Calculated properties

CuAsSe2, (100) film, about 8 Å thick (on the ordered crystal's own axes), with Sb for the outermost As by DFT (LDA) => electron affinity 4.5 eV
La5NS4 (No. 12), Zr-for-La substitution (ZrLa) (site 2 of 3), 1 in 15 by PET-OMat-S (machine-learned potential) => ΔE_sub 0.9 eV
LaYO2 (lanthanum yttrium oxide) (No. 166), (11-20) slab, 13.4 Å film by HSE12s => WF 2.3 eV
Ge2SbS3 (No. 2), neutral vacant S site (VS) (next to 1 Ge and 2 Sb), 36-atom cell, from the pure elements by rVV10 => defect formation energy 1.5 eV
In7P2Sb5 (Cm), neutral Sb vacancy (site 1 of 5), 42-atom cell by DFT (r2SCAN) => mean radial shift ⟨Δr⟩ of the defect's first neighbours (negative if inward) -0.392 Å, max. displacement of host atoms 0.597 Å
Ir-Zn-Ga compound Ir2Zn2Ga (No. 127), Al-for-Zn substitution (AlZn), 1 in 12 by r2SCAN+SOC (remark: doubtful: it includes the strain energy of another functional's geometry) => ΔE_sub -0.7 eV
SrPtO3 (strontium platinum oxide) (No. 148), (11-20) slab, 8.3 Å film by r2SCAN+D3(BJ) => γ_surf 1.2 J/m²
Y4AlS3 (Cmmm) by DFT (r2SCAN) => a-axis length 8.171 Å, b 11.40 Å, cell length c 3.901 Å
full-Heusler HfNi2Sn (No. 225), Ti-for-Hf substitution (TiHf), 1 in 8 by hybrid DFT (HSE06) => ΔE_sub 0.3 eV
SrGeN2 (No. 122) by TASK => me* 0.37 m0
tetragonal perovskite PbTiO3, Sb-for-Ti substitution (SbTi), 1 in 8 by r2SCAN+rVV10 (remark: doubtful) => M_tot per cell 0.111 μB, highest spin magnetic moment among all atomic sites 0.034 μB
In7AlSb8 (P1), Pb substituting for In (site 7 of 7), 1 in 14 by DFT-PBEsol (remark: doubtful) => ΔE_sub 0.7 eV
YAlN2 (yttrium aluminum nitride) (No. 33) by hybrid DFT (HSE06) => calculated largest spacing between adjacent energy levels near the Fermi level 3.531 eV, calculated ε(lowest unoccupied) − ε(highest occupied) 3.531 eV
Ti-Mn compound Ti7Mn2 (No. 12) by DFT (r2SCAN) => V/N 15 Å³/atom
Ti-Cu-Al compound TiCuAl5 (No. 160), Zn-for-Al substitution (ZnAl) (site 4 of 5), 1 in 20 by DFT (r2SCAN) => DOS near EF (about ±0.4 eV) 0.549 states/eV per atom
Zr-V-Co compound Zr2VCo3 (No. 194), (10-10) slab, 13.0 Å film by AM05 => WF 3.1 eV
Sr-Au-Ag-Zn compound SrAu2AgZn2 (No. 164), (10-10) slab, 11.6 Å film by optB88-vdW => WF 3.9 eV
Ca3Mn6S2I16 (No. 1), far pair by hybrid DFT (HSE06) => calculated largest spacing between adjacent energy levels near the Fermi level 1.999 eV, M_tot per cell 28 μB, highest spin magnetic moment among all atomic sites 4.545 μB
Ba2Pd4SbS7 (No. 8), close pair by HISS => calculated largest spacing between adjacent energy levels near the Fermi level 0.654 eV, calculated ε(lowest unoccupied) − ε(highest occupied) 0.654 eV
In2AlGa3P4As2 (No. 5) by optB88-vdW (remark: doubtful: it includes the strain energy of another functional's geometry) => ΔE_mix vs. Imm2 InAl2P2As and Imm2 InGa2P2As -2.150 meV per atom
Co4Ni (C2/m), (100) surface, 10.6 Å film by vdW-DF2 (remark: doubtful: it includes the strain energy of another functional's geometry) => γ_surf 2.0 J/m²
Ru-Ni compound RuNi5 (No. 59), (010) slab, 3.7 Å film by DFT (r2SCAN) => magnetic moment 1.0 μ_B/atom
AlB2-type ZrB2, Cu-for-Zr substitution (CuZr), 25% Cu by DFT (r2SCAN) => a-axis length 3.119 Å, cell length c 3.568 Å, avg. dopant–NN distance (12 neighbors) 2.540 Å, atomic volume change ΔΩ/Ω0 -2.675 %
Fe-Mn compound Fe2Mn (No. 164) by DFT (LDA) => magnetic moment 1.5 μ_B/atom